crystal & space group & functional & result \\
\hline
BiSr$_{2}$PoO$_{6}$ & P2$_{1}$/c, #14 & r²SCAN & E$_{f}$ -1.96 eV per atom \\
HfAg$_{3}$Y$_{3}$Se$_{8}$ & R$\bar{3}$m, #166 & r²SCAN+rVV10 shifted to the HSE06 gap & calculated absorption edge offset above E$_{g}$ 0.46 eV; optical absorption edge at 10 μm⁻¹ (direct transitions only) 2.80 eV; 589 nm absorption coefficient due to k-conserving transitions 0.0089 per μm; maximum theoretical PV efficiency for a 0.5-micrometer-thick absorber (direct absorption only) 10.0 % \\
magnesium orthotellurate & P2$_{1}$/c, #14 & r²SCAN & d$_{NN}$(Te–O) 1.91 angstrom; d$_{NN}$(Mg–O) 1.98 angstrom \\
AuZnRbSe$_{2}$ & Cmme, #67 & r²SCAN + SOC & valence-band spin splitting Δ$_{v}$ 0.00 meV; k-linear spin-splitting coefficient of the valence band 0.00 eV Å; spin splitting of the conduction band 0.00 meV; conduction-band spin-splitting coefficient α 0.00 eV Å \\
Ba2MnTe3 & Cmcm & r²SCAN+rVV10 shifted to the HSE06 gap & refractive index in the long-wavelength limit 2.45; high-frequency dielectric constant 5.98; refractive index n (λ = 589 nm) 2.70; long-wavelength Δn 0.062; Δn at 589 nm 0.099; optical absorption edge at 1 μm⁻¹ (direct transitions only) 2.57 eV \\
Mo$_{2}$CrS$_{4}$ & C2/c, #15 & r²SCAN & worst-axis resistivity scaling figure of merit ρ$_{0}$ × λ 445 ×10⁻¹⁶ Ω m² \\
La$_{6}$Si$_{2}$Te$_{3}$Se & C2/m, #12 & r²SCAN+rVV10 & 11 component of the elastic stiffness tensor in Voigt notation 139 GPa; 12 component of the elastic stiffness tensor in Voigt notation 19.9 GPa; 13 component of the elastic stiffness tensor in Voigt notation 25.8 GPa; 22 component of the elastic stiffness tensor in Voigt notation 105 GPa; 23 component of the elastic stiffness tensor in Voigt notation 59.0 GPa; 33 component of the elastic stiffness tensor in Voigt notation 98.5 GPa \\
Ga$_{4}$Ir$_{2}$CoCa & R$\bar{3}$m, #166 & r²SCAN & d$_{NN}$(Co–Ga) 2.49 angstrom; d$_{NN}$(Ir–Ga) 2.51 angstrom; d$_{NN}$(Ca–Ga) 3.06 angstrom \\
PtCuSr$_{2}$O$_{6}$ & P2$_{1}$/c, #14 & r²SCAN & DOS at E$_{F}$ with SOC 0.47 per eV per atom \\
Zr2ON2 & P1 & HSE06 & calculated E$_{g}$ (direct) 2.86 eV; calculated band-gap energy (incl. SOC) 2.74 eV \\
Na2AgScCl6 & R3 & r²SCAN+rVV10 & electron effective mass m* 2.50 m₀ \\
Ga$_{2}$TeSe$_{2}$ & Cc, #9 & r²SCAN+rVV10 & mean Bader effective charge Q$_{B}$ of Ga 0.94 e; mean Bader effective charge Q$_{B}$ of Te -0.42 e; mean Bader effective charge Q$_{B}$ of Se -0.73 e \\
Sc5TaCo6 & Immm & r²SCAN & magnetization 0.17 T; P(E$_{F}$) 43 % \\
NpCs$_{4}$Cl$_{7}$ & C2/m, #12 & r²SCAN+rVV10 & energy above the convex hull 68 meV atom⁻¹; atomisation energy per atom 3.80 eV per atom; density ρ 3.69 g/cc; formation energy per atom including spin-orbit coupling -2.344 eV per atom \\
monoclinic cesium dihydrogen phosphate & P2$_{1}$/m, #11 & r²SCAN & mean Bader effective charge Q$_{B}$ of Cs 0.92 e; mean Bader effective charge Q$_{B}$ of H 0.67 e; mean Bader effective charge Q$_{B}$ of P 3.88 e; mean Bader effective charge Q$_{B}$ of O -1.53 e \\
VIn$_{3}$F$_{6}$ & Pnnm, #58 & r²SCAN+U & electron density-of-states effective mass 14 m₀; conduction band effective density of states N$_{c}$ at room temperature 1.3e+21 cm⁻³; energy distance to the next-lowest conduction band with the same spin orientation 0.00 eV; exchange splitting between the conduction band minima of the two spin channels 0.38 eV; hole effective mass m$_{h}$* 0.60 m₀; hole DOS effective mass 1.1 m₀ \\